DFT results

## monoclinic VAs4 (space group No. 15)
DFT (r2SCAN) results
Debye characteristic temperature from elastic data: 376.9 K

## monoclinic ordered In0.5Ga1.5Te5 (space group No. 8)
HSE06+D3(BJ) results
remark: doubtful: it includes the strain energy of another functional's geometry
enthalpy of mixing ΔH_mix from the Cc end members In2Te5 and Ga2Te5: 7.462 meV/atom